formula	space group	case	theory	remark	result
gas-phase ion-pair formation e⁻ + MgCp(SiH3) → MgCp⁺ + SiH3⁻ + e⁻	-	-	ωB97M-V//ωB97X-D3(BJ)	not checked against measurements	thermochemical onset at 0 K 7.73 eV
nickel monoaluminide	Pm-3m	tensile axis [100], superimposed isotropic tension held at 2 GPa, remaining stresses relaxed, with the hydrostatically expanded crystal as the stress and strain reference	r2SCAN	-	transverse strain ε_⊥ orthogonal to [010] and the load under an applied tensile strain of 1% -0.4 %; transverse strain ε_⊥ orthogonal to [010] and the load under an applied tensile strain of 2.5% -1.0 %; transverse strain ε_⊥ orthogonal to [010] and the load under an applied tensile strain of 5% -1.9 %; transverse strain ε_⊥ orthogonal to [010] and the load under an applied tensile strain of 7.5% -2.8 %; transverse strain ε_⊥ orthogonal to [010] and the load under an applied tensile strain of 10% -3.7 %; transverse strain ε_⊥ orthogonal to [010] and the load under an applied tensile strain of 12.5% -4.6 %
amorphous-phase SiO2, θ(F) = 4.1 nm⁻²	-	ligand transfer F* + Al(C2H5)3 → C2H5* + AlF(C2H5)2, which hands C2H5 to a top Si atom (originally bonded to 3 O and 1 F), 1.45 nm^2 surface supercell	ωB97M-V//r2SCAN+rVV10 with a CCSD(T) cluster correction	r2SCAN+rVV10 missed its lab check on barriers; a higher saddle may lie on the way; a more strongly bound state lies off this path; one patch of a glass that a learned potential made; the surface is metastable, as it has a lower form	overall activation energy with desorption included, taken as the largest climb from any state to a later one 1.08 eV
interstitial H in amorphous In-Ga oxide (In:Ga = 1:1)	-	180-atom sample no. 6, Fermi level at the conduction band minimum, against ½H2	r2SCAN	a learned potential made the glass; the activation energy is too high, to judge by measurements	formation energy of the most stable site plus percolation barrier for migration, charge +1 0.20 eV
wurtzite GaN	P63mc	Ca on Ga's site next to P on N's site, charge +1, atom: P with 1 N at 1.82 Å, 3 Ga at 2.16 to 2.28 Å and 1 Ca at 2.64 Å, part of the defect	HSE06 ΔSCF on r2SCAN geometries	such values missed their lab check, which had only other elements	ΔE_B(P 2p) relative to P_Ga (q = +2) -4.25 eV
α-PbO2 form of TiO2 co-doped on the Ti sublattice with 2 Al and 1 Mo per 16 formula units	-	most stable configuration found, fully relaxed cell	PBEsol	the same calculation in r2SCAN+rVV10 missed its lab check; these methods wrongly put other TiO2 phases below rutile; the α-PbO2-type cell's phonons weren't tested	energy with the rutile phase taken as zero -9.7 meV per formula unit
gaseous CoF3	-	name: cobalt trifluoride	binary-encounter-Bethe (BEB) theory on Hartree-Fock orbitals with an ωB97M-V threshold	not checked against measurements	total electron impact ionisation cross-section at 15 eV 0.0233 Å²
SiH3Cl on Ni/Si-terminated NiSi(111) with 7.8 preadsorbed Ni atoms/nm²	-	cell cross-section 1.16 nm^2	RPBE//rev-vdW-DF2	the same calculation in rev-vdW-DF2 missed its lab check on clean surfaces; an adsorbed state may be short-lived; it may split as it lands; it binds differently on the clean surface	weakening of adsorption relative to the clean surface (positive if weaker) -0.72 eV
bare Ag(111) surface	-	ordered monolayer of the carboxylic acid C11H5F17O2 (R-COOH → RCOO* + ½ H2, R = 1H,1H,2H,2H-perfluorodecyl), areal density 3.47 nm⁻², 1-molecule supercell	rev-vdW-DF2	this kind of calculation missed its lab check; such tilts were far too large	tilt angle of the tails relative to the surface normal 35 °
Si2N2O	Cmc21	Sc on Si's site, charge 0, spin 1/2, about C1 symmetry	HSE06	-	total spin population on the N atoms 0.94 electrons; total spin population on the O atoms 0.07 electrons; total spin population on the Sc atoms -0.01 electrons; total spin population on the Si atoms 0.00 electrons
amorphous oxide of In and Ga in the atomic ratio 1:2	-	O atom (bonded to 1 In and 2 Ga; 2.75 Å from the defect) at an O vacancy holding one H (charge +1; as H on metal; the missing O was bonded to 3 Ga; nearest metals Ga at 1.9 Å, Ga at 2.3 Å, Ga at 2.7 Å, Ga at 2.9 Å and Ga at 2.9 Å)	LAK on r2SCAN geometries	such values missed their lab check; a learned potential made the glass	¹⁷O quadrupolar coupling constant C_Q 4.99 MHz
LaCu2Si2	I4/mmm	(111) top surface, current along [1-10], single crystal with fully diffuse surfaces	r2SCAN + a Boltzmann size-effect model	not checked against measurements; its bulk resistivity comes from a calculation that missed its lab check	ρ_film (5 nm, 295 K) 25.4 μΩ·cm; ρ_film (10 nm, 295 K) 19.4 μΩ·cm; ρ_film (20 nm, 295 K) 16.2 μΩ·cm
interstitial O near the a-Al2O3/a-InGaZnO4 interface	-	3.0 Å into the amorphous InGaZnO4 from interface 2, bonded to 1 In + 1 O + 1 Zn at charge 0, bonded to 1 Al + 2 In + 1 Zn at charge -2, Fermi level at the VBM of amorphous InGaZnO4, against O2 molecules	HSE06	one site in one model; includes a wider rearrangement of the stack; not converged with the cell's size; its depth differs with its charge; not checked against measurements	E_form(q = -2) 4.00 eV
polar o-phase (Pca21) HfO2 (111) film with 6 layers of metal ions and vacuum on both sides	-	polar direction c, 45 Å² surface cell with 1 H⁺ attached to the negative face and 1 OH⁻ to the positive face	r2SCAN+rVV10	not checked against measurements	specific surface energy (mean of both faces, relative to the crystal and free H2O at 0 K) 1.28 J/m^2; energy measured from the monoclinic (P21/c) bulk and a reservoir of free H2O at 0 K 344.6 meV per cation; energy of the uncleaved crystal above the bulk monoclinic phase (space group P21/c) 44.8 meV per cation; reaction energy relative to the bare film per pair of charges added to the surfaces, with uptake of H2O (negative if favorable) -2.912 eV
B at the Σ19 (331) symmetric tilt boundary about the [1-10] axis in fcc Cu	-	Γ = 1/1.11 atoms/nm²	PBEsol	the same calculation in r2SCAN missed its lab check	segregation energy at the most stable site, relative to an interstitial site in bulk Cu (negative = favorable segregation) -1.68 eV
surface reaction CoH(PF3)4(ads) → Co(PF3)4(ads) + H(ads) on Co/Si-terminated CoSi(100) with 14.1 Si adatoms per nm²	-	cell cross-section 1.56 nm^2	harmonic transition-state theory on r2SCAN+rVV10//rev-vdW-DF2	the same calculation in rev-vdW-DF2 missed its lab check on clean surfaces' barriers; the surface itself rearranges; the slab's lower magnetic state isn't used; may be too fast, as any rise to the separated fragments isn't counted	lg(k_fwd/s⁻¹) at 200 °C 10.3; lg(k_fwd/s⁻¹) at 300 °C 10.8; lg(k_fwd/s⁻¹) at 400 °C 11.2; reactive sticking coefficient at 300 °C (log10) -1.1